LuScC3N6 (Cm)
functional: PET-OMat-S (machine-learned potential)
formation energy: -0.82 eV/atom

Cs3NbO4 (Imm2)
functional: hybrid DFT (HSE06)
mean electron effective mass: 0.54 m_e

NaSr2Ca2B3N6 (Fmmm)
functional: revTPSS
mean electron effective mass: 0.38 m_e

TaMoCo4Al2 (P4/mmm), biaxially strained by +1.5% in the (001) plane
functional: EAM (force field)
volume: 13.8 Å³/atom

PbVS3 (Cmc21), without spin polarization
functional: hybrid DFT (HSE06)
theoretical band gap: 0.00 eV

ordered GeS0.5Te0.5 (R3m)
functional: DFT (PBEsol)
lowest optical phonon at the zone centre (negative if imaginary): 43.32 cm⁻¹

CaGa (Pnma)
functional: DFT (PBEsol)
elastic Debye temperature: 301.3 K

NbCrW4CN5 (Pm)
functional: DFT (r2SCAN)
formation energy: -0.51 eV/atom

Br3F (Cmc21), under 6 GPa
functional: r2SCAN+D3(BJ)
mean electron effective mass: 0.37 m_e

ScSiS3 (P-31m)
functional: PET-OMAD-S+D3(BJ) (machine-learned potential)
formation energy: -1.37 eV/atom

In4N2AsSb (P-4m2)
functional: WC
density of states within about 0.2 eV of the Fermi level: 0.256 states/eV per atom

C2H6N10S2 (P-1), under 3 GPa
functional: DD-PBE0
theoretical band gap: 3.89 eV

Mn5HgS4Se2 (P3m1), fixed Cd5HgS4Se2 cell
functional: hybrid DFT (HSE06)
largest spin moment on one atom: 4.591 μB

CuZr (Pm-3m), +4.5% uniaxial strain along [111]
functional: MEAM (force field)
volume: 17.7 Å³/atom

I2Br (C2), +0.5% axial strain in the [100] direction
functional: HSE06+D3
remark: doubtful: it relaxed to a cell whose proportions differ from the given one's by over 8%
mean electron effective mass: 1.00 m_e

ordered GaI0.5Br0.5 (C2/m)
functional: vdW-DF-C09
remark: doubtful
mean electron effective mass: 0.13 m_e

W4Mo3 (R-3m)
functional: PET-MAD-S 1.6 (machine-learned potential)
volume: 15.9 Å³/atom

K2Ag2CuPdS4 (Cm)
functional: DFT (r2SCAN)
remark: doubtful: the cell's symmetry or starting geometry may have kept it from a lower structure
volume: 20.6 Å³/atom

C7H5AtO2 (P21)
functional: r2SCAN+D3(BJ)
theoretical band gap: 2.35 eV

Sn5SSe4 (C2/m), at 3 GPa
functional: DFT (PBEsol)
lattice constant a: 13.62 Å
lattice constant b: 4.116 Å
lattice constant c: 10.06 Å
density: 6.364 g/cm³
mean distance to the nearest neighbour: 2.882 Å
shortest distance from S to its first shell of neighbours: 2.846 Å

CdIrSn2 (Cmcm)
functional: SCAN
theoretical band gap: 0.00 eV

Cs2ThI6 (Fm-3m)
functional: DFT (r2SCAN)
volume: 50.1 Å³/atom

Cu2PbS2Te (Imm2), under 1 GPa
functional: PBEsol+DMFT
largest lasting moment of a d shell in the paramagnet: 0.020 μB
largest instantaneous moment of a d shell: 0.438 μB
mass enhancement of the quasiparticles: 1.009

Pt2Ge3Se5 (R-3m), under 12 GPa
functional: DFT (r2SCAN)
change in volume: -10.47 %